formula	case	functional	remark	result
freestanding (100)-oriented Hf0.5Zr0.5O2 thin film 6 cation layers thick, cut from the ferroelectric orthorhombic Pca2_1 phase	polar axis c, Hf and Zr in alternate planes, 1×2 cell, bare, doped with 1 Si for Hf per 51 Å² cell, dopants in the middle layers	PBEsol on r2SCAN+rVV10 geometries	not checked against measurements; includes the doped film's leaving its phase	solution energy with α-cristobalite consumed and monoclinic HfO2 released 0.181 eV per Si
amorphous InGaZnO4 of low density (5.24 g/cm³)	Zn atom (with a share of the trapped electrons; neighbours O at 1.97, 2.09 and 2.11 Å; nearest metal Ga at 2.49 Å; 1.76 Å from the defect) at an O vacancy (charge 0; the missing O was bonded to 1 In, 1 Ga and 1 Zn; nearest metals Ga at 1.4 Å, Zn at 1.8 Å, In at 2.2 Å, Zn at 3.0 Å and In at 3.5 Å)	LAK ΔSCF on r2SCAN geometries	not checked against measurements; a learned potential made the glass	core-electron binding energy shift ΔCEBE of Zn 2p from the Zn mean in the defect-free film -0.14 eV
hydroxylated monoclinic HfO2(-111), with 2.3 terminal OH and 2.3 bridging OH per nm²	Cl atom (in Cl3Ti; bonded to Ti, and to Hf of the surface; one of 2 alike) of the adsorbed product of the step O-H* + TiCl4 → O-TiCl3* + HCl, coverage 0.76 per nm²	r2SCAN ΔSCF on r2SCAN+rVV10 geometries	not checked against measurements; the product may have lower forms	Cl 2p3/2 BE shift (reference: Cl attached to Ti in TiCl4 vapor) -2.10 eV; Cl 2p3/2 BE shift, initial-state part (reference: Cl bonded to Ti in gas-phase TiCl4) -1.00 eV; screening contribution to the Cl 2p3/2 binding energy shift with respect to Cl bound to Ti in gaseous TiCl4 -1.10 eV
step from cyclo[CCH2CH2CHCHCH2CH2CH]* and O* (initial state) to cyclo[CCH2CH2CCHCH2CH2CH]* and OH* (final state) on the Ir(211) facet	-	rev-vdW-DF2	this method missed its lab check	E_act vs. separately adsorbed reactants 1.68 eV